Calculated properties

Q: What does r2SCAN meta-GGA give for rhombohedral Ba2LaNbO6 (R-3)?
A: The a-axis length is 6.157 Å and the cell parameter along the c axis is 14.78 Å.

Task: estimate the r2SCAN meta-GGA result for In_Ga in rhombohedral Sc2GaAl2N5 (R-3m) (on 1 of 4 sublattice sites).
Answer: a-axis length 3.048 Å, cell parameter along the c axis 36.95 Å, average bond length at the dopant site (6 nearest neighbors) 2.210 Å and atomic volume change ΔΩ/Ω0 1.818 %

Task: estimate the r2SCAN meta-GGA result for In_Ge in rhombohedral Ge3Si3N8 (R3) (on 1 of 6 sublattice sites).
Answer: a-axis length 9.486 Å, cell parameter along the c axis 5.787 Å, average bond length at the dopant site (4 nearest neighbors) 2.064 Å and atomic volume change ΔΩ/Ω0 3.596 %

Task: estimate the r2SCAN meta-GGA result for trigonal HgZn2Se2Te (P3m1).
Answer: a-axis length 4.230 Å and cell parameter along the c axis 10.37 Å